r²SCAN predicts that the rubidium potassium sodium fluoride RbKNaF3 (space group Imm2) has an average high-frequency dielectric constant of 1.915 and a n_avg (long-wavelength limit, mean over directions) of 1.384.
r²SCAN predicts that delta-AuSn (space group P63/mmc) (+0.5% uniaxial strain along [11-20]) (remark: doubtful: the k-mesh, or the interpolation on it, may be too coarse) has a lowest zone-centre optic mode frequency (negative when imaginary) of 48.65 1/cm, an electron-phonon interaction constant lambda of 0.542 and an electron MFP at 300 K of 9.742 nm.